PBEsol on rescaled r2SCAN geometries predicts that a pair of substitutional chlorine (replacing copper) and interstitial nitrogen atoms in cubic copper [No. 225] (supercell, N_sites = 108) (remark: not checked against measurements; only an order of magnitude, with no vibrational entropy) has a log10 of the equilibrium association constant K = [XY]/([X][Y]) in dilute solution at 100 °C (pair and free-solute concentrations per host atom) of 4.6 and a log10 of the equilibrium association constant K = [XY]/([X][Y]) in dilute solution at 400 °C (pair and free-solute concentrations per host atom) of 3.0.